We ran LDA on HfZrMoTiO8 [P222] and found that its maximum atom-resolved spin moment is 0.922 Bohr magnetons.

When Ti2IrPtNi2Al2 [P-4m2] is calculated with SOGGA, the E_form is -0.79 eV atom⁻¹.

We ran PBEsol on MgVIr4Ga2 [P4/mmm] and found that its atomic volume is 13.8 Å^3/atom.

When Pb2SnTiO6 [Fm-3m] ((001)-plane biaxial strain: +0.75%) is calculated with PBEsol, the CBM effective mass is 0.27 m_0.

We ran PET-OMat-S (machine-learned potential) on Hf5Co [Cmmm] and found that its E_form is -0.08 eV atom⁻¹.

When Ca5Mn5O13 [P4/m] is calculated with PBEsol (remark: not the ground state), the average DOS within approximately ±0.4 eV of the Fermi level is 0.136 states/eV per atom, the spin polarization P close to the Fermi level is 26.70 % and the maximum atom-resolved spin moment is 3.126 Bohr magnetons.

We ran PET-OMat-S (machine-learned potential) on Ru2Ni9As [P4/mmm] and found that its modulus of rigidity (Hill average) is 66.66 GPa, its E_VRH is 179.0 GPa, its C11 is 247.8 GPa, its C12 is 167.8 GPa, its C13 is 159.2 GPa and its C33 is 242.2 GPa.

We ran PBEsol+DMFT on TaCo6Cu [P4/mmm] (+3% uniaxial strain parallel to [001]) and found that its largest long-lived d-shell local moment in the paramagnetic state is 0.872 Bohr magnetons, its largest instantaneous d-shell moment m_inst is 1.621 Bohr magnetons and its quasiparticle mass enhancement is 2.062.

In the lab, unstrained URhAl (ZrNiAl type, P-62m) shows an ordered moment of 0.94 μB (for U, polarized neutron diffraction). When URhAl [P-62m] (+0.75% uniaxial strain parallel to [0001]) is calculated with r2SCAN, the average DOS within approximately ±0.2 eV of the Fermi level is 0.927 states/eV per atom, the spin polarization P close to the Fermi level is 42.14 % and the maximum atom-resolved spin moment is 2.164 Bohr magnetons.

When MgBi2O6 [P-31m] is calculated with r2SCAN, the bulk modulus K is 110 GPa.

When MgFePd6 [Fmm2] is calculated with PBEsol, the total magnetic moment per atom is 0.56 μB/atom.

When Si2H12B2N2 [P2_1/c] is calculated with rVV10 (remark: doubtful), the directionally averaged hole effective mass (harmonic mean) is 1.781 m_0.